Computed values

Task: estimate the r2SCAN+SOC result for Sn substituting for Si in LaMo2Si2C (P4/mmm) (1 in 8).
Answer: density of states N(E) averaged over approximately E_F ± 0.4 eV 0.481 states/eV per atom